First-principles data

hydrogenated amorphous silicon, with 10% H (modelled as H12Si108), reaction Si-H + HCl → Si-Cl + H2 of one molecule with one Si-H bond, at one 1.49 Å bond picked for a low transition state, with the attacked Si bonded to H at 1.49, Si at 2.40, Si at 2.44 and Si at 2.47 Å, and the leaving H to 1 Si
functional: transition-state theory on r2SCAN+rVV10
remark: not checked against measurements; a learned potential made the glass; other bonds change too; some cells of the glass have a lower form; the highest of 2 saddles; a higher saddle may lie on the way; no tunnelling or back reaction
log10 of the rate per bond in s⁻¹ (in equilibrium with the gas at 1 bar, 400 °C): 1.1
log10 of the rate per bond in s⁻¹ (in equilibrium with the gas at 1 bar, 900 °C): 3.3

reaction Ti(CH3)2Cp2* → Ti(CH3)Cp2* + CH3* on Si-terminated C54-TiSi2(111) precovered with 13.2 H per nm², 1.82 nm² surface supercell
functional: r2SCAN+rVV10//rev-vdW-DF2
remark: the same calculation in rev-vdW-DF2 missed its lab check on clean surfaces' barriers; the surface itself rearranges; the layer rearranges into a lower form than its reference; the layer has a lower arrangement that the search missed; counts from the reactant's rearranged layer; the top may be too high, as its layer is in a higher form than the reactant's; the search may have missed a lower arrangement of the layer; may include a further rebuilding of the surface; only an estimate, as no saddle converged
activation barrier from the adsorbed reactant: 0.95 eV

β-Si3N4(0001) with 6.0 NH2 and 6.0 NH per nm², etch step (*N)SiF3 + PF3(g) → *N(PF2) + SiF4(g) (PF3 breaking the last Si-N back bond; once the site has reacted with 2 HF), 1.50 nm² cell
functional: HSE06-D3(BJ)//r2SCAN+rVV10
remark: r2SCAN+rVV10 missed its lab check on barriers
activation barrier (from the adsorbed state): 2.01 eV
transition-state energy (relative to the separated reactants): 1.69 eV
reverse barrier (from an intermediate): 2.08 eV
overall barrier (largest rise from any state to a later one, desorption included): 2.01 eV

a 4-atom Mg cluster on bare wurtzite ZnO(10-10), lowest form found, unreacted with the surface
functional: HSE06+D3(BJ)//r2SCAN+rVV10
remark: the same calculation in r2SCAN+rVV10 missed its lab check; rests on an intact structure that is metastable against reacting with the surface; the flat form isn't level
binding energy per atom against isolated adatoms (positive if bound): -0.02 eV
binding energy per atom against free atoms (positive if bound): 1.76 eV
energy to split into adsorbed clusters of 2 and 2 atoms: -0.14 eV

amorphous In-Ga oxide (In:Ga = 1:5), Ga atom (bonded to 5 O; 2.48 Å from the defect) at interstitial H (charge +1; as a hydroxyl; nearest metals Ga at 2.5 Å, Ga at 2.6 Å, In at 2.8 Å, Ga at 2.8 Å and Ga at 2.8 Å)
functional: DFT (r2SCAN)
remark: not checked against measurements; a learned potential made the glass; includes a lasting rearrangement of the glass; without the cell's charged background, about 0.2 eV higher per unit of positive charge; with the core hole its sign may differ
initial-state Ga 1s binding-energy shift (relative to its element's mean in the defect-free film): 0.31 eV
initial-state Ga 1s binding-energy shift (relative to the same atom without the defect): 0.10 eV

prereaction complex for gas-phase formation of IrH(CH3O)Cl(CO)2 from IrCl(CO)2 and CH3OH by oxidative addition (OA), in the singlet electronic state
functional: PBE0-D3(BJ)//ωB97X-D3(BJ)
remark: not checked against measurements
enthalpy at 298 K relative to the separated reactants: -115.1 kJ/mol

near-interface H_i at the GaN(1-100)/Si3N4 interface, on the a-Si3N4 side, 3.4 Å from interface 2, bonds: 1 N at charge +1, 1 Si at charge -1
functional: hybrid DFT (HSE06)
remark: one site in one model; the H stays a proton, with its electrons on the stack's own atoms
net spin moment (charge state 0): 1 μB
length of the H atom's shortest bond, to N (charge state 0): 1.041 Å
intrinsic atomic orbital (IAO) charge of the H atom (charge state 0): 0.23 e
largest Hirshfeld spin of one atom, on Si (charge state 0): 0.46 μB

α-quartz SiO2(0001) with 9.7 geminal silanols per nm², band of the symmetric C-H stretch of CH3 bonded to Si (3 modes per cell) at the reacting site after the step O-H* + SiMe3(NMe2) → O-SiMe3* + HNMe2, 1.4 nm² supercell
functional: r2SCAN+rVV10
remark: such values missed their lab check in r2SCAN+rVV10; the product may have lower forms
harmonic wavenumber (intensity-weighted mean): 3015 cm-1
anharmonic wavenumber (Morse estimate): 2888 cm-1
harmonic wavenumber with D in place of H: 2167 cm-1